DFT results

Within r2SCAN, a Zn atom (bonded to 4 O; 3.84 Å from the defect) at an O vacancy holding two H (charge +2; as one H on metal and a hydroxyl; the missing O was bonded to 2 In and 1 Ga; nearest metals Ga at 1.7 Å, In at 2.0 Å, In at 2.4 Å, Ga at 3.3 Å and Zn at 3.8 Å) in amorphous InGaZnO4 of low density (4.75 g/cm³) (remark: such values missed their lab check; a learned potential made the glass) is found to have a ⁶⁷Zn NMR quadrupolar coupling parameter C_Q of -28.5 MHz and an electric field gradient asymmetry parameter of 0.59.